* wurtzite AlN in P63mc, no. 186, complex formed by substitutional carbon on the nitrogen site and a vacancy on the nitrogen sublattice, charge +3, spin 1/2, about Cs symmetry, nucleus: C with 4 Al at 1.89 to 2.08 Å, part of the defect and with the most spin: HSE06 principal ¹³C hyperfine value (smallest in size) -28.6 MHz, principal ¹³C hyperfine value (middle in size) -33.4 MHz, principal ¹³C hyperfine value (largest in size) 136 MHz, core-polarization part of the isotropic ¹³C hyperfine coupling -64.8 MHz